First-principles data

α-Hg2MoO4 (space group C2/c) was studied in r2SCAN with independent particles and HSE06's gap, at 589 nm, where its double refraction at 589 nm (if that is longer than the direct-gap wavelength) equals 0.645 and its refractive index at 589 nm (for photon energies below the direct gap) equals 2.56. DyHfN2I (space group P3m1) was studied in r2SCAN with independent particles and G0W0's gap, at 589 nm (remark: 4f levels left out), where its double refraction at 589 nm (if that is longer than the direct-gap wavelength) equals 0.151 and its refractive index at 589 nm (for photon energies below the direct gap) equals 2.53. Within r2SCAN with independent particles and HSE06's gap, at 589 nm, Ga3BN4 (space group Cm) is found to have a double refraction at 589 nm (if that is longer than the direct-gap wavelength) of 0.042 and a refractive index at 589 nm (for photon energies below the direct gap) of 2.28. Within r2SCAN with independent particles and HSE06's gap, at 589 nm, Cu12Ti5O16 (space group I23) is found to have a double refraction at 589 nm (if that is longer than the direct-gap wavelength) of 0.000 and a refractive index at 589 nm (for photon energies below the direct gap) of 1.95. Within r2SCAN with independent particles and HSE06's gap, at 589 nm, Pb2TiO4 (space group P42/mbc) is found to have a double refraction at 589 nm (if that is longer than the direct-gap wavelength) of 0.036 and a refractive index at 589 nm (for photon energies below the direct gap) of 2.52. Fe2O3 (space group Pna21) was studied in r2SCAN+U with independent particles and r2SCAN+U's gap, at 589 nm, where its double refraction at 589 nm (if that is longer than the direct-gap wavelength) equals 0.054 and its refractive index at 589 nm (for photon energies below the direct gap) equals 2.72. Within r2SCAN+rVV10 with independent particles and HSE06's gap, at 589 nm, Al5Nb3O12 (space group P63/mmc) is found to have a double refraction at 589 nm (if that is longer than the direct-gap wavelength) of 1.095 and a refractive index at 589 nm (for photon energies below the direct gap) of 2.79. Within r2SCAN+rVV10 with independent particles and HSE06's gap, at 589 nm, Ga5As5H5IBr4 (space group Pmn21) is found to have a double refraction at 589 nm (if that is longer than the direct-gap wavelength) of 0.314 and a refractive index at 589 nm (for photon energies below the direct gap) of 2.45.